Formula & Space group & Case & Method & Remark & CBM depth below vacuum [eV] & expt. \\
\hline
CdGeAs2 (cadmium germanium arsenide) & - & (110)-oriented slab, about 8 Å thick (on the ordered crystal's own axes), with Bi for the outermost As & PBE+D3 & - & 3.91 & - \\
ordered In0.25Ga0.75P(010) surface & Cm, no. 8 & 5.9 Å film & DFT (PBEsol) & - & 4.96 & - \\
Hf3S4Se2 & Cm & sheet, 1 layer & DFT (PBE) & doubtful & 5.13 & - \\
Sc3In2GaN6 & C2/m & (010) surface, 14.4 Å film & HSE06 hybrid DFT & - & 2.85 & - \\
ordered Sb2S1.5Se0.5Te & Pm, no. 6 & isolated sheet, 2 layers & r2SCAN+D4 & doubtful & 4.40 & - \\
ordered Sn0.5Ge0.5(100) surface & Pmna, no. 53 & 4.3 Å film, hydrogen-capped & DFT-LDA & - & 3.65 & - \\
GePbSSe(110) surface & Pmn2_1, no. 31 & 7.6 Å film & MS2 & - & 3.57 & - \\
WRuO4 & P-421m & (001) surface, 17.0 Å film & DFT (PBEsol) & - & 5.22 & - \\
As2SrZn2(11-20) surface & P-3m1, no. 164 & 4.3 Å film & optB88-vdW & - & 2.73 & - \\
rock-salt lead telluride(001) surface & Fm-3m, no. 225 & 16.4 Å film & DFT-LDA & - & 4.18 & PbTe (Fm-3m): electron affinity 4.6 eV \\
MgSb2Si(010) surface & Pna2_1, no. 33 & 13.5 Å film & PBE+D3(BJ) & - & 3.94 & - \\
Cl2HgO2Ti & - & isolated sheet & DFT (PBE) & doubtful & 5.75 & - \\
AsBeNa(11-20) surface & P6_3/mmc, no. 194 & 5.7 Å film & r2SCAN meta-GGA & - & 3.04 & - \\
ordered Mg0.2Cd0.2Zn0.6S(11-20) surface & R3m, no. 160 & 3.8 Å film & r2SCAN meta-GGA & - & 3.22 & - \\
CuPt-type GaAs0.5Sb0.5(11-20) surface & - & 4.2 Å film & DFT (PBE) & - & 3.53 & - \\
ordered W0.25Mo0.75S2 & Cm, no. 8 & isolated sheet, 2 layers & r2SCAN+rVV10 & doubtful & 4.30 & - \\
ordered Hf0.5Ti0.5O2(001) surface & P2/c, no. 13 & 7.6 Å film & HSE06 hybrid DFT & - & 3.23 & - \\
rutile tin dioxide(001) surface & P4_2/mnm, no. 136 & 6.4 Å film & HSE06@PBE & - & 5.92 & SnO2 (P42/mnm): electron affinity 4.45 eV \\
ordered Li2Si0.5Ge0.5O3(010) surface & Cm, no. 8 & 4.7 Å film & HSE06@PBE & - & 1.47 & - \\
AlInO3(001) surface & C2/m, no. 12 & 5.9 Å film & PBE+D3(BJ) & - & 5.41 & - \\
beta-silicon carbide(110) surface & - & 20.1 Å film, hydrogen-capped & LAK & - & 2.96 & - \\
AlGa3In2N6(10-10) surface & P31m, no. 157 & 4.9 Å film & r2SCAN meta-GGA & - & 4.22 & - \\
wurtzite GaSb & P63mc & (10-10) surface, 3.7 Å film & DFT (PBEsol) & - & 3.77 & GaSb (zinc blende, F-43m): electron affinity 4.06 eV \\
baddeleyite-type titanium dioxide(001) surface & P2_1/c, no. 14 & 7.5 Å film & DFT (PBE) & - & 4.80 & TiO2 (rutile, P42/mnm): electron affinity 3.9 eV (approximate) \\